Computed values

| formula | system | method | remark | result |
|---|---|---|---|---|
| clean (110) facet of W | reaction C3H9Si* + H2O → C3H10Si + OH* at a full inhibitor layer of chlorotrimethylsilane (bound by SiMe3Cl → SiC3H9* + Cl*; 2.0 per nm²), 1.48 nm² cell | r²SCAN+rVV10 | this method missed its lab check on layers' densities and losses | net reaction energy with reactants and products at infinite separation 0.21 eV |
| reaction Ti(CH3NCH2)(N(CH3)2)3* → Ti(N(CH3)2)3* + CH3NCH2* on Si-terminated C54-TiSi2(111) | - | optB88-vdW//rev-vdW-DF2 | this method puts whole depositions too far uphill | ΔrE for separately adsorbed species -0.44 eV |
| loss of one H atom from adsorbed CHCHCHCHCCHC to the Ir(111) surface, leaving CCHCHCHCCHC* and H* | - | r²SCAN+rVV10//rev-vdW-DF2 | not checked against measurements | ΔrE for separately adsorbed species -0.26 eV |
| elementary step cyclo[C(CH(CH3)2)CHCHC(CH2)CHCH]* + O* -> cyclo[C(C(CH3)2)CHCHC(CH2)CHCH]* + OH* on the Ru(0001) surface | - | optB88-vdW//rev-vdW-DF2 | not checked against measurements | ΔrE for separately adsorbed species 0.60 eV |
| the reaction SiH2F* → SiH2* + F* on Co/Si-terminated CoSi(100) | - | optB88-vdW//rev-vdW-DF2 | not checked against measurements | ΔrE for separately adsorbed species 0.34 eV |
| amorphous Si3N4 with 4.3 NH2 and 4.3 NH per nm² | reaction C5H7O2* + H* → Hacac at a full inhibitor layer of acetylacetone (enol) (bound by Hacac + NH2* → C5H7O2* + NH3; 3.4 per nm²), 1.16 nm² cell | ωB97M-V//r²SCAN+rVV10 | r2SCAN+rVV10 missed its lab check on layers' densities and losses; its edge-sharing tetrahedra may be unusually reactive; one patch of a glass that a learned potential made; the product isn't quite the equation's; the slab has a lower form | energy change of reaction, with the gaseous product released from the surface 4.01 eV |
| amorphous SiO2 with 4.1 OH per nm² | reaction Ru(tmm)(CO)3 → Ru(tmm)(CO)2* + CO (Ru(tmm)(CO)3 = tricarbonyl(trimethylenemethane)ruthenium), 1.45 nm² cell | ωB97M-V//r²SCAN+rVV10 | not checked against measurements; one patch of a glass that a learned potential made; the slab has a lower form | ΔE_rxn (separated reactants → adsorbed products) 0.56 eV; net reaction energy with reactants and products at infinite separation 0.63 eV; gaseous product desorption energy 0.07 eV |
| dissociation step *CHOH → *CH + *OH on the (111) facet of Al3Sc terminated by both Al and Sc | - | r²SCAN+rVV10//rev-vdW-DF2 | not checked against measurements | ΔrE for separately adsorbed species -1.54 eV |
| porous OSG (SiCOH) with CH3/Si = 2/3 (Si27C18O45H54 cell) | reaction Si-O + HCl → Si-Cl + H-O of one molecule with one Si-O bond, at one 1.62 Å bond picked as typical, with the attacked Si bonded to 3 O and 1 C, and the leaving O to 2 Si at an angle of 150° to the bond | rev-vdW-DF2 on r²SCAN+rVV10 geometries | the same calculation in r2SCAN+rVV10 missed its lab check on reaction energies; the glass is a bond-switching model | energy of reaction from the separated gas molecule and glass, negative when energetically favored 0.46 eV |
| reaction CoCp(CO)2* → Co(CO)2* + (Cp)* on Co/Si-terminated CoSi2(110) | - | optB88-vdW//rev-vdW-DF2 | this method puts whole depositions too far uphill | ΔrE for separately adsorbed species -0.61 eV |
| OH-terminated α-Al2O3(0001) with a bridging-OH coverage of 15.3 per nm² | reaction O-H* + Hf(NEt2)4 → O-Hf(NEt2)3* + HNEt2 (first ligand exchange), 1.37 nm² cell | RPBE//r²SCAN+rVV10 | not checked against measurements; other bonds change too | net reaction energy including product desorption, from separated reactants to separated products 0.39 eV |
| As2Se3 (amorphous) | reaction As-Se + H2O → As-OH + H-Se of one molecule with one As-Se bond, mean over 3 typical bonds | PBE0-D3(BJ) on r²SCAN+rVV10 geometries | the same calculation in r2SCAN+rVV10 missed its lab check on reaction energies; a learned potential made the glass; at some sites the attacked bond doesn't fully break | energy of reaction from the separated gas molecule and glass, negative when energetically favored 0.77 eV |
| reaction CH2C(C)CH* → CH2CC* + CH* on Al-terminated RuAl(100) precovered with 1.9 tmm per nm² | 1.07 nm² cell, tmm: trimethylenemethane | optB88-vdW//rev-vdW-DF2 | not checked against measurements | ΔrE for separately adsorbed species 0.18 eV |
| loss of a C atom from CC(C)NH2* to the Co(0001) surface, leaving CCNH2* + C* | - | rev-vdW-DF2 | not checked against measurements | ΔrE for separately adsorbed species 0.34 eV |
| loss of one O atom from adsorbed OBO to the Rh(111) surface, leaving BO* and O* | - | RPBE//rev-vdW-DF2 | not checked against measurements | ΔrE for separately adsorbed species 0.46 eV |
| a-InGaZnO4 with an OH site density of 6.9 sites/nm² | reaction HfCl4 → HfCl3* + Cl* at a full inhibitor layer of aniline (bound by aniline + OH* → C6H6N* + H2O; 4.3 per nm²), less one molecule per cell,, 1.16 nm² cell | optB88-vdW//r²SCAN+rVV10 | not checked against measurements; one patch of a glass that a learned potential made; the slab has a lower form | ΔE_rxn (separated reactants → adsorbed products) -1.17 eV |
| clean Si(001)-(2×1) apart from the reaction site | reaction Br* + H* → HBr(g) (recombinative desorption) at the two atoms of one dimer (Ge-Br and Ge-H), 2.36 nm² cell | HSE06-D3(BJ)//r²SCAN+rVV10 | not checked against measurements | ΔE to the non-interacting products (reaction energy) 2.17 eV; reaction energy ΔE before by-product desorption, products adsorbed 1.70 eV; ΔE_des of the gaseous product 0.47 eV |
| dissociation of adsorbed CH2OH into adsorbed CHOH and an adsorbed H atom on Ni-terminated δ-Ni2Si(100) (axes b < a < c) | - | rev-vdW-DF2 | not checked against measurements | ΔrE for separately adsorbed species 0.27 eV |
| CH3C(CH)(CH3)NH2(ads) → CH3C(CH)CH3(ads) + NH2(ads) on Cu(111) | - | RPBE//rev-vdW-DF2 | not checked against measurements | ΔrE for separately adsorbed species 0.09 eV |
| dimer-reconstructed Si(100)-(2×1) surface with each dimer atom capped by one F | etch step F(g) → F (on the site's own Ge), with the surface's Si-Si and Ge-F parted (the first reaction of F• near the Ge-Si back bond of (*Si)GeF3; once the site has reacted with 2 F2; Ge in place of the reacting Si atom), 1.18 nm² cell | r²SCAN+rVV10 | not checked against measurements | E(product) − E(separated reactants) -3.63 eV |
| elementary step CH3O* → HCHO* + H* on Si-terminated MoSi2(10-11) (hexagonal phase) | - | rev-vdW-DF2 | not checked against measurements | ΔrE for separately adsorbed species 0.17 eV |
| step in which adsorbed N2H4 and adsorbed I react to give adsorbed NH2NH and adsorbed HI on Mo(321) | - | rev-vdW-DF2 | not checked against measurements | ΔrE for separately adsorbed species 1.33 eV |
| Cl loss from adsorbed MoO2Cl to give MoO2* and Cl* on β-Mo2N(001) with Mo/N termination | - | RPBE//rev-vdW-DF2 | this method puts whole depositions too far uphill | ΔrE for separately adsorbed species -0.26 eV |
| OSiO* → SiO* + O* on the Si-terminated NiSi2(111) surface | - | rev-vdW-DF2 | not checked against measurements | ΔrE for separately adsorbed species 1.39 eV |